DFT results

According to HSE06 on r2SCAN geometries, an H atom (neighbours Zn at 1.65 Å (which has 4 O), Zn at 1.67 Å (3 O); nearest O at 2.68 and 2.70 Å) at an O vacancy holding one H (charge +1; as H on metal; the missing O was bonded to 2 Ga and 1 Zn; nearest metals Zn at 2.2 Å, Ga at 2.2 Å, Ga at 2.4 Å, Zn at 2.8 Å and Ga at 3.2 Å) in amorphous InGaZnO4 (remark: such values missed their lab check, which had only other elements; a learned potential made the glass) has a quadrupole coupling C_Q of ²H of 0.075 MHz and a field-gradient asymmetry η of 0.27.